DFT results

compound	space group	experimental value	functional	remark	ΔHf [eV/atom]
NiPdSn2	Pmc2_1	-	SevenNet-l3i5 (machine-learned potential)	-	-0.36
BeCd4Te8Zn3	Pm	-	PBE+D3(BJ)	doubtful: it includes the strain energy of another functional's geometry	-0.19
SSe2TeZn4	P3m1	-	PBE	-	-0.63
A15 GeNb3	-	-	PBEsol	-	-0.35
FeMnNiPd	P4mm	-	r²SCAN	-	-0.19
O6Pb2SnTi	P4mm	-	LDA	doubtful: it includes the strain energy of another functional's geometry	-2.06
CuSe	F-43m	CuSe (α, P63/mmc): formation enthalpy -39.5 kJ/mol (298.15 K, direct synthesis calorimetry)	PET-OMAD-S (machine-learned potential)	doubtful: it includes the strain energy of another functional's geometry	-0.10
Al2GaInS6	R3	-	WC	doubtful: it includes the strain energy of another functional's geometry	-0.83